First-principles data

zinc blende InP (space group F-43m), interstitial hydrogen atom (H<sub>i</sub>), charge 0, spin 1/2, about C3v symmetry, nucleus: P with 1 H at 1.46 Å and 3 In at 2.57 Å, 3.02 Å from the atom with the most spin; HSE06 (remark: this charge is never the stable one; the isotropic part lacks core polarization); ³¹P Fermi contact hyperfine constant 285 MHz; anisotropic part of the ³¹P hyperfine tensor, (A∥ − a<sub>iso</sub>)/2 -15.9 MHz
zinc blende GaP, tungsten-on-gallium substitution (W<sub>Ga</sub>), charge +1, spin 1, about Td symmetry, nucleus: P with 1 W at 2.36 Å and 3 Ga at 2.40 Å, 2.36 Å from the atom with the most spin, mean of 4 alike; HSE06 (remark: the isotropic part lacks core polarization); ³¹P Fermi contact hyperfine constant -50.6 MHz; anisotropic part of the ³¹P hyperfine tensor, (A∥ − a<sub>iso</sub>)/2 -4.14 MHz